We ran PBEsol on Mo2WNb2 [#166] and found that its E_f is -0.09 eV per atom.
We ran revTPSS on ordered HfZr0.5Ti1.5CN2 [#38] and found that its calculated band-gap energy is 0.00 eV.
We ran PBE on Ni-site Co (site 2 of 5) in Ni12Fe3Mn [#123] (8.33% Co) and found that its DOS within ~0.4 eV of EF is 0.837 states/eV per atom, its spin polarisation of the electronic states near the Fermi level is -38.70 %, its cell spin magnetic moment is 19.95 Bohr magnetons and its maximum site-projected spin moment is 3.070 Bohr magnetons.
When a 2D sheet of 2H-WTe2 (2 layers) is calculated with optB88-vdW, the electron band mass is 0.48 m_e.
Measurements on Co (fcc, Fm-3m) find a work function of 5 eV. When a (0 0 1) slab of β-Co (5.2 Å film) is calculated with PBEsol, the work function φ is 4.86 eV.
We ran PBEsol on a (1 0 0) slab of PdCo [#59] (6.6 Å film) and found that its DOS within ~0.2 eV of EF is 1.124 states/eV per atom, its spin polarisation of the electronic states near the Fermi level is -69.59 % and its maximum site-projected spin moment is 2.042 Bohr magnetons.
We ran SevenNet-0 (machine-learned potential) on a neutral Ti monovacancy (site 1 of 3) in Ti3SrBa2O9 [#99] (30-atom cell, from the pure elements) and found that its E_f is 14.01 eV.
We ran PBE+D3(BJ) on a 2D sheet of In6Se3Te2S [#8] (2 layers) and found that its mean nearest-neighbour (NN) spacing is 2.657 Å, its geometric thickness (center to center of the outermost atoms) is 14.08 Å and its mean interlayer distance is 8.484 Å.
When a 2D sheet of AgBP2S6 [#5] (3 layers) is calculated with HSE06@PBE, the electron affinity (EA) is 4.25 eV.
We ran PBEsol on SnPbSeTe [#160] and found that its lattice parameter along the a axis is 4.381 Å, its c-axis lattice parameter is 21.44 Å, its crystal density is 7.443 g/cm³, its mean nearest-neighbour (NN) spacing is 3.046 Å and its closest atom–atom distance is 2.982 Å.
When a (10-11) slab of AlB2 [#191] (12.2 Å film) is calculated with WC, the DOS within ~0.2 eV of EF is 0.110 states/eV per atom.
We ran PET-OMat-S (machine-learned potential) on Mo2CuLi2O8 [#2] and found that its B0 is 69 GPa.
When a (1 1 0) slab of AlPtCo2 [#47] (8.5 Å film) is calculated with PBEsol, the DOS within ~0.2 eV of EF is 1.305 states/eV per atom, the spin polarisation of the electronic states near the Fermi level is -65.30 % and the maximum site-projected spin moment is 1.464 Bohr magnetons.
Experiment gives AgCl (Fm-3m) an ionisation energy of 6 eV (photoemission threshold). When the (001) surface of rock-salt AgCl [Fm-3m] (14.0 Å film) is calculated with LDA, the valence band maximum below the vacuum level is 5.82 eV.
When a (1 0 0) slab of HfO2 [#137] (5.3 Å film) is calculated with PBEsol, the mean nearest-neighbour (NN) spacing is 2.064 Å, the distance between the top and bottom atomic planes of the slab is 3.693 Å and the closest atom–atom distance is 2.026 Å.
When a neutral Te antisite on the Tl site in TlMo3Te3 [#176] (28-atom cell, from the pure elements) is calculated with PET-OMat-S (machine-learned potential), the E_f is 1.87 eV.